First-principles data

According to r2SCAN, the (01-18) facet of Sn4Sb in R-3m has a surface energy of 0.42 J/m2. According to r2SCAN, the (102) facet of Li2Zn3GeP4 in I-42m has a surface energy of 0.69 J/m2.